Simulation summary

rutile O$_2$Sn [P4$_2$/mnm, No. 136]
functional: SCAN+rVV10
hole effective mass (harmonic mean over directions): 1.410 mₑ

rhombohedral CsCu$_3$KP$_2$Rb [R3m, No. 160], superlattice with a 1 + 1 repeat
functional: HSE06 hybrid DFT
hole effective mass (harmonic mean over directions): 1.068 mₑ

3R-CuGaO$_2$
functional: HSE06 hybrid DFT
hole effective mass (harmonic mean over directions): 2.313 mₑ

cubic BaGaNbO$_6$Sr [F$\bar{4}$3m, No. 216], superlattice with a 1 + 1 repeat
functional: r2SCAN meta-GGA
remark: doubtful
hole effective mass (harmonic mean over directions): 1.255 mₑ

rhombohedral InS$_3$Sc$_3$Se$_3$ [R3, No. 146], superlattice with a 1 + 1 repeat
functional: DFT (PBEsol)
hole effective mass (harmonic mean over directions): 0.473 mₑ

BaGaSnH [P3m1]
functional: DFT (PBEsol)
remark: doubtful: the gap is so narrow that the bands may be inverted
hole effective mass (harmonic mean over directions): 0.058 mₑ

tetragonal FScSe [P4/nmm, No. 129]
functional: HSE06 hybrid DFT
hole effective mass (harmonic mean over directions): 0.428 mₑ

monoclinic ordered CuCNSe$_{0.5}$S$_{0.5}$ [Pc, No. 7], superlattice with a 2 + 2 repeat
functional: PBEsol+D3(BJ)
hole effective mass (harmonic mean over directions): 0.656 mₑ

tetragonal ordered K$_{0.5}$Rb$_{0.5}$CuC$_2$ [P4/mmm, No. 123], superlattice with a 1 + 1 repeat
functional: r2SCAN meta-GGA
hole effective mass (harmonic mean over directions): 1.005 mₑ

monoclinic ordered Si$_{0.5}$Ge$_{0.5}$SeS [P2$_1$, No. 4], superlattice with a 2 + 2 repeat
functional: rVV10
hole effective mass (harmonic mean over directions): 0.577 mₑ

Cs2BaSrSb2 [Pmma], 2 + 2 superlattice
functional: mBJ
hole effective mass (harmonic mean over directions): 1.803 mₑ

Ca2CdZnSe2S2 [Pm], 2 + 2 superlattice
functional: r2SCAN meta-GGA
remark: doubtful
hole effective mass (harmonic mean over directions): 1.864 mₑ

monoclinic ordered ReAl$_{0.5}$Ga$_{0.5}$Si [P2$_1$/m, No. 11], superlattice with a 2 + 2 repeat
functional: BLYP
hole effective mass (harmonic mean over directions): 0.279 mₑ

orthorhombic As$_2$Ba$_2$CuLi [Amm2, No. 38], superlattice with a 2 + 2 repeat
functional: r2SCAN meta-GGA
hole effective mass (harmonic mean over directions): 0.426 mₑ

monoclinic RbSScSe [Pc, No. 7], superlattice with a 2 + 2 repeat
functional: r2SCAN meta-GGA
remark: doubtful
hole effective mass (harmonic mean over directions): 0.556 mₑ

orthorhombic OSn [Pmn2$_1$, No. 31]
functional: TASK
hole effective mass (harmonic mean over directions): 0.782 mₑ

hexagonal CaHMgSb [P$\bar{6}$m2, No. 187]
functional: r2SCAN meta-GGA
hole effective mass (harmonic mean over directions): 0.320 mₑ

YAgTe2 [P-3m1]
functional: r2SCAN meta-GGA
hole effective mass (harmonic mean over directions): 0.256 mₑ

PtGeTe [P213]
functional: r2SCAN meta-GGA
hole effective mass (harmonic mean over directions): 0.202 mₑ

monoclinic ordered Hf$_{0.5}$Zr$_{0.5}$O$_2$ [P2$_1$, No. 4], superlattice with a 4 + 4 repeat
functional: HSE06 hybrid DFT
remark: doubtful
hole effective mass (harmonic mean over directions): 2.715 mₑ

chalcopyrite As$_2$SnZn [I$\bar{4}$2d, No. 122]
functional: r2SCAN meta-GGA
hole effective mass (harmonic mean over directions): 0.061 mₑ
measured: hole mass = 0.5 m_e (effective mass from transport measurements)

orthorhombic Br$_2$NP [Cmc2$_1$, No. 36]
functional: rev-vdW-DF2
hole effective mass (harmonic mean over directions): 1.745 mₑ

tetragonal Al$_2$S$_2$Te [I4$_1$md, No. 109]
functional: DFT (PBEsol)
hole effective mass (harmonic mean over directions): 1.724 mₑ
G$_{VRH}$: 20.11 GPa
VRH Young's modulus: 48.66 GPa
stiffness matrix element C11: 60.57 GPa
stiffness matrix element C12: 9.24 GPa
stiffness matrix element C13: 15.00 GPa

cubic I$_6$Rb$_2$Zr [Fm$\bar{3}$m, No. 225]
functional: AK13
remark: doubtful
hole effective mass (harmonic mean over directions): 1.389 mₑ

hexagonal KSe$_2$Yb [P6$_3$/mmc, No. 194]
functional: r2SCAN meta-GGA
hole effective mass (harmonic mean over directions): 0.514 mₑ

tetragonal ordered BaZr$_{0.5}$Ti$_{0.5}$O$_3$ [P4/mmm, No. 123], superlattice with a 1 + 1 repeat
functional: MS-PBEl
remark: doubtful
hole effective mass (harmonic mean over directions): 1.288 mₑ

Mg3ZnSeSTe2 [Pmm2], 1 + 1 superlattice
functional: DFT-LDA
hole effective mass (harmonic mean over directions): 0.574 mₑ

orthorhombic BaOSrTe [Pma2, No. 28], superlattice with a 2 + 2 repeat
functional: r2SCAN meta-GGA
hole effective mass (harmonic mean over directions): 0.747 mₑ

monoclinic BiSbSe$_2$Te$_2$ [C2/m, No. 12], superlattice with a 2 + 2 repeat
functional: MVS
hole effective mass (harmonic mean over directions): 0.218 mₑ

monoclinic ordered LiAuSe$_{0.5}$S$_{0.5}$ [C2/m, No. 12], superlattice with a 2 + 2 repeat
functional: rSCAN
hole effective mass (harmonic mean over directions): 0.500 mₑ

monoclinic Ir$_4$Sb$_4$ScTa$_2$Y [Pm, No. 6], superlattice with a 1 + 1 repeat
functional: DFT (PBEsol)
remark: doubtful: the result may have an error that comes from the set-up or the analysis
hole effective mass (harmonic mean over directions): 0.720 mₑ

tetragonal S$_2$Se$_2$SnZr [P$\bar{4}$, No. 81], superlattice with a 2 + 2 repeat
functional: DFT (PBEsol)
hole effective mass (harmonic mean over directions): 1.047 mₑ
G$_{VRH}$: 6.18 GPa
VRH Young's modulus: 15.86 GPa
Poisson's ratio (Hill): 0.284
longitudinal wave velocity of the polycrystalline aggregate: 2.236 km s⁻¹
polycrystalline shear wave velocity: 1.229 km s⁻¹